First-principles data

- gaseous BiOF, name: fluorooxobismuth: G0W0@ωB97X-D3(BJ)//ωB97X-D3(BJ) binding energy of occupied level 1, counted from the highest, with levels of like energy grouped 10.5 eV